DFT results

MgCu2GeTe4 (I-42m), electrons by HSE06+SOC -> Seebeck coefficient α for a doping density of 1e+18/cm³ at 600 K -514 μV K⁻¹, Seebeck coefficient α for a doping density of 1e+19/cm³ at 600 K -320 μV K⁻¹, Seebeck coefficient α for a doping density of 1e+20/cm³ at 600 K -150 μV K⁻¹, Seebeck coefficient α for a doping density of 1e+21/cm³ at 600 K -64 μV K⁻¹
CdCu2GeTeS3 (Cm), electrons by r²SCAN+SOC (remark: The undoped crystal's own electrons and holes change the coefficient by 10 μV/K or more up to 10¹⁸ per cm³ at 600 K and up to 10¹⁹ at 900 K, and the second set's often at heavier doping and lower temperature too. Those values hang on the gap, and on giving electrons and holes the same relaxation time. r2SCAN usually makes a gap too narrow. HSE06 gives these bands a gap of 1.17 eV) -> Seebeck coefficient α for a doping density of 1e+18/cm³ at 600 K -322 μV K⁻¹, Seebeck coefficient α for a doping density of 1e+19/cm³ at 600 K -165 μV K⁻¹, Seebeck coefficient α for a doping density of 1e+20/cm³ at 600 K -92 μV K⁻¹
HgGeS (P3m1), holes by r²SCAN+SOC (remark: The undoped crystal's own electrons and holes change the coefficient by 10 μV/K or more up to 10¹⁸ per cm³ at 600 K and up to 10¹⁹ at 900 K, and the second set's often at heavier doping and lower temperature too. Those values hang on the gap, and on giving electrons and holes the same relaxation time. r2SCAN usually makes a gap too narrow. HSE06 gives these bands a gap of 0.94 eV) -> Seebeck coefficient α for a doping density of 1e+18/cm³ at 600 K 638 μV K⁻¹, Seebeck coefficient α for a doping density of 1e+19/cm³ at 600 K 455 μV K⁻¹, Seebeck coefficient α for a doping density of 1e+20/cm³ at 600 K 260 μV K⁻¹, Seebeck coefficient α for a doping density of 1e+21/cm³ at 600 K 106 μV K⁻¹
La3BO3N2 (Pnma), electrons by r²SCAN+SOC -> Seebeck coefficient α for a doping density of 1e+18/cm³ at 600 K -534 μV K⁻¹, Seebeck coefficient α for a doping density of 1e+19/cm³ at 600 K -337 μV K⁻¹, Seebeck coefficient α for a doping density of 1e+20/cm³ at 600 K -155 μV K⁻¹, Seebeck coefficient α for a doping density of 1e+21/cm³ at 600 K -34 μV K⁻¹
Cs2NaTbCl6 (Fm-3m), holes by HSE06 -> Seebeck coefficient α for a doping density of 1e+18/cm³ at 600 K 802 μV K⁻¹, Seebeck coefficient α for a doping density of 1e+19/cm³ at 600 K 603 μV K⁻¹, Seebeck coefficient α for a doping density of 1e+20/cm³ at 600 K 405 μV K⁻¹, Seebeck coefficient α for a doping density of 1e+21/cm³ at 600 K 206 μV K⁻¹
Ga2Ba3O6 (I4/mmm), electrons by r²SCAN+SOC -> Seebeck coefficient α for a doping density of 1e+18/cm³ at 600 K -493 μV K⁻¹, Seebeck coefficient α for a doping density of 1e+19/cm³ at 600 K -298 μV K⁻¹, Seebeck coefficient α for a doping density of 1e+20/cm³ at 600 K -126 μV K⁻¹
Ti3ZrPb4O12 (I4mm), electrons by r²SCAN+SOC -> Seebeck coefficient α for a doping density of 1e+18/cm³ at 600 K -677 μV K⁻¹, Seebeck coefficient α for a doping density of 1e+19/cm³ at 600 K -479 μV K⁻¹, Seebeck coefficient α for a doping density of 1e+20/cm³ at 600 K -281 μV K⁻¹, Seebeck coefficient α for a doping density of 1e+21/cm³ at 600 K -92 μV K⁻¹
CuLaTeS (P21/c), electrons by HSE06+SOC -> Seebeck coefficient α for a doping density of 1e+18/cm³ at 600 K -512 μV K⁻¹, Seebeck coefficient α for a doping density of 1e+19/cm³ at 600 K -316 μV K⁻¹, Seebeck coefficient α for a doping density of 1e+20/cm³ at 600 K -141 μV K⁻¹, Seebeck coefficient α for a doping density of 1e+21/cm³ at 600 K -36 μV K⁻¹
ZnCd2MgTe4 (I-4), holes by r²SCAN+SOC -> Seebeck coefficient α for a doping density of 1e+18/cm³ at 600 K 583 μV K⁻¹, Seebeck coefficient α for a doping density of 1e+19/cm³ at 600 K 386 μV K⁻¹, Seebeck coefficient α for a doping density of 1e+20/cm³ at 600 K 199 μV K⁻¹, Seebeck coefficient α for a doping density of 1e+21/cm³ at 600 K 72 μV K⁻¹
Bi2LuO4Cl (P4/mmm), holes by r²SCAN+SOC -> Seebeck coefficient α for a doping density of 1e+18/cm³ at 600 K 667 μV K⁻¹, Seebeck coefficient α for a doping density of 1e+19/cm³ at 600 K 470 μV K⁻¹, Seebeck coefficient α for a doping density of 1e+20/cm³ at 600 K 279 μV K⁻¹, Seebeck coefficient α for a doping density of 1e+21/cm³ at 600 K 140 μV K⁻¹
La3NS3 (Pnma), holes by r²SCAN+SOC -> Seebeck coefficient α for a doping density of 1e+18/cm³ at 600 K 722 μV K⁻¹, Seebeck coefficient α for a doping density of 1e+19/cm³ at 600 K 524 μV K⁻¹, Seebeck coefficient α for a doping density of 1e+20/cm³ at 600 K 327 μV K⁻¹, Seebeck coefficient α for a doping density of 1e+21/cm³ at 600 K 145 μV K⁻¹
W2Ag2O7 (P-1), electrons by r²SCAN+SOC -> Seebeck coefficient α for a doping density of 1e+18/cm³ at 600 K -702 μV K⁻¹, Seebeck coefficient α for a doping density of 1e+19/cm³ at 600 K -503 μV K⁻¹, Seebeck coefficient α for a doping density of 1e+20/cm³ at 600 K -306 μV K⁻¹, Seebeck coefficient α for a doping density of 1e+21/cm³ at 600 K -114 μV K⁻¹